formula  case  theory  remark  result
aqueous WO₂(OH)-OWO₂OH + OH⁻ reaction (W–O cleavage, WO₃ cluster model)  hydrolysis in 1 M etchant with 6 extra explicit solvent waters  ωB97M-V/C-PCM//B3LYP-D4  this method missed its lab check; the change with temperature is unreliable; the metal has fewer neighbors than in many solids, so may react far more easily than its film; the metal may hold too few waters; ωB97M-V's barriers on metals are below measured ones; forms with a further bridge, which can be much lower, were left out  log10 k (Eyring, per bond, k in s⁻¹, 80 °C, 1 M etchant) 7.5
H₃PO₄-assisted hydrolysis of the Si–Ge bond in the SiGe cluster model Si(GeH₃)₃-GeH₃ in aqueous solution  direct reaction in 1 M etchant without forming an adduct, 3 extra explicit solvent waters  PBE0-D3(BJ)/SMD//B3LYP-D4  this method missed its lab check; the change with temperature is unreliable; rough, as its top isn't a saddle; ωB97M-V's barriers for Ge and SiGe are far above those from measured etch rates  log10 k (Eyring, per bond, k in s⁻¹, 80 °C, 1 M etchant) -10.6; log10 k (Eyring, per bond, k in s⁻¹, 160 °C, 1 M etchant) -8.1
water-induced Ge–Si bond scission in aqueous GeH₂(SiH₃)-SiH₃ (a molecular model of SiGe)  no additional explicit waters, 1 M etchant, direct pathway without adduct formation  PBE0-D3(BJ)/SMD//B3LYP-D4  this method missed its lab check; the change with temperature is unreliable; ωB97M-V's barriers for Ge and SiGe are far above those from measured etch rates  per-bond log10 TST rate (rate in s⁻¹) in water alone at T = 80 °C -18.9; per-bond log10 TST rate (rate in s⁻¹) in water alone at T = 160 °C -13.7
Si-O bond cleavage in Si(CF₃)(OH)₂-OSiH₃ by HF₂⁻ in water (cluster model of a low-k film or silane monolayer)  plus 3 explicit H2O, etchant conc. 1 M, proceeding associatively  LC-ωPBE-D3(BJ)/SMD//B3LYP-D4  this method missed its lab check; the change with temperature is unreliable  log10 k (Eyring, per bond, k in s⁻¹, 80 °C, 1 M etchant) 7.5
the aqueous cleavage of the Si-H bond of SiH(SiH3)F-H (a cluster model of silicon) by F⁻  3 further explicit waters, etchant at 1 mol/L, associative path  LC-ωPBE-D3(BJ)/SMD//B3LYP-D4  this method missed its lab check; the change with temperature is unreliable  log10 k (Eyring, per bond, k in s⁻¹, 80 °C, 1 M etchant) -3.1
reaction Si(OH)₃-Si(SiH₃)₃ + H2O (Si-Si cleavage, aqueous, Si cluster model)  3 additional explicit water molecules, pure water, associative mechanism  ωB97M-V/C-PCM//B3LYP-D4  this method missed its lab check; the change with temperature is unreliable  per-bond log10 TST rate (rate in s⁻¹) in water alone at T = 80 °C 0.9; per-bond log10 TST rate (rate in s⁻¹) in water alone at T = 160 °C 1.6
aqueous reaction of the HF₂⁻ ion with Zr(OSiH₃)₂(OH)–OSiH₃ (a molecular model of zirconium silicate) to cleave the Zr–O linkage  3 added explicit waters, c(etchant) = 1 mol/L, via initial addition of the new group to the metal  PBE0-D3(BJ)/SMD//B3LYP-D4  this method missed its lab check; the change with temperature is unreliable; another path, with a much lower barrier, may be taken instead; the metal has fewer neighbors than in many solids, so may react far more easily than its film; the metal may hold too few waters; ωB97M-V's barriers on metals are below measured ones; forms with a further bridge, which can be much lower, were left out  log10 k (Eyring, per bond, k in s⁻¹, 80 °C, 1 M etchant) 4.4
reaction in which aqueous F⁻ cleaves the Si-H bond of SiH(OH)₂-H  plus 3 explicit H2O, etchant conc. 1 M, proceeding associatively  DLPNO-CCSD(T)/CBS//B3LYP-D4 plus ωB97M-V/SMD solvation  this method missed its lab check; the change with temperature is unreliable  log10 k (Eyring, per bond, k in s⁻¹, 80 °C, 1 M etchant) -0.9
water-induced Al–O bond scission in aqueous AlCl₂(H₂O)-OAl(OH)₂(H₂O) (a molecular model of Al₂O₃)  hydrolysis pathway, in pure water, 3 extra water molecules treated explicitly  ωB97M-V/C-PCM//B3LYP-D4  this method missed its lab check; the change with temperature is unreliable; the metal has fewer neighbors than in many solids, so may react far more easily than its film; the metal may hold too few waters; ωB97M-V's barriers on metals are below measured ones; forms with a further bridge, which can be much lower, were left out  per-bond log10 TST rate (rate in s⁻¹) in water alone at T = 80 °C 4.6; per-bond log10 TST rate (rate in s⁻¹) in water alone at T = 160 °C 6.2
the aqueous cleavage of the Si-Si bond of SiF3-SiF3 (a cluster model of silicon) by HF  3 further explicit waters, etchant at 1 mol/L, associative path  LC-ωPBE-D3(BJ)/SMD//B3LYP-D4  this method missed its lab check; the change with temperature is unreliable; rough, as its top isn't a saddle  log10 k (Eyring, per bond, k in s⁻¹, 80 °C, 1 M etchant) -0.1
the aqueous cleavage of the Si-O bond of Si(CH=CH2)(CH3)2-OSiH3 (a cluster model of a silylated oxide or low-k film) by HF  3 further explicit waters, etchant at 1 mol/L, associative path  PBE0-D3(BJ)/SMD//B3LYP-D4  this method missed its lab check; the change with temperature is unreliable  log10 k (Eyring, per bond, k in s⁻¹, 80 °C, 1 M etchant) -4.1
H₃PO₄-assisted hydrolysis of the Si–O bond in the SiO₂ cluster model Si(OH)₃-OSiH₃ in aqueous solution  plus 3 explicit H2O, etchant conc. 1 M, proceeding associatively  ωB97M-V/C-PCM//B3LYP-D4  this method missed its lab check; the change with temperature is unreliable  log10 k (Eyring, per bond, k in s⁻¹, 80 °C, 1 M etchant) -1.6; log10 k (Eyring, per bond, k in s⁻¹, 160 °C, 1 M etchant) -1.1
Si-Si bond-breaking attack of OH⁻(aq) on the Si(SiH₃)F₂-SiH₃ cluster model of silicon  etchant 1 mol dm⁻³, 1 additional explicit solvent water, associative mechanism  ωB97M-V/C-PCM//B3LYP-D4  this method missed its lab check; the change with temperature is unreliable; with so few waters the barrier may be far off  log10 k (Eyring, per bond, k in s⁻¹, 80 °C, 1 M etchant) 7.1
aqueous-phase rupture of the Si-H bond of the Si model Si(SiH₃)(OH)₂-H by HF₂⁻ accompanied by NH₄⁺  associative mechanism, 3 additional explicit waters, preformed etchant complex at 1 mol/L  ωB97M-V/C-PCM//B3LYP-D4  this method missed its lab check; the change with temperature is unreliable  common logarithm of the transition-state theory (TST) rate per bond per second with 1 molar pre-associated etchant at 80 °C 1.3
wet-etch reaction in which aqueous F⁻ breaks the Si-Si bond of silicon modeled as a SiF₃-SiH₂OH cluster  plus 3 explicit H2O, etchant conc. 1 M, proceeding associatively  DLPNO-CCSD(T)/CBS//B3LYP-D4 plus ωB97M-V/SMD solvation  this method missed its lab check; the change with temperature is unreliable  log10 k (Eyring, per bond, k in s⁻¹, 80 °C, 1 M etchant) -0.8
the aqueous cleavage of the Si-Si bond of SiH2(OH)-SiH3 (a cluster model of silicon) by water (helped by NH3)  3 further explicit waters, etchant at 1 mol/L, associative path  DLPNO-CCSD(T)/CBS//B3LYP-D4 plus ωB97M-V/SMD solvation  this method missed its lab check; the change with temperature is unreliable  log10 k (Eyring, per bond, k in s⁻¹, 80 °C, 1 M etchant) 2.0